Calculated properties

crystal; symmetry; method; unscreened free-carrier plasma energy ħω_p [eV]; minimum Drude plasma frequency over polarization directions [eV]; position of the lowest plasmon resonance [eV]; −ε_1/ε_2 at 633 nm; solar absorptance of an opaque sample [%]; daylight transmission at 10 nm thickness [%]
Ca₃Pd₄Zn₄; Immm, orthorhombic; r2SCAN; 4.62; 3.98; 7.18; 0.83; 31; 38